DFT results

antipolar orthorhombic (Pbca) ZrO2 with Si on 12.5% of the cation sites, with the dopants filling adjacent cation planes in turn, normal to the polar phase's c axis, stress-free, Zr28Si4O64 cell / HSE06 on r²SCAN+rVV10 geometries (remark: not checked against measurements; the monoclinic phase is strongly distorted) / relative energy (monoclinic phase = 0) 95.6 meV per formula unit